With r²SCAN, we obtain for the (10-1) surface of ZnZr6N3 [P2_1/m, #11] a surface energy of 1.8 J/m².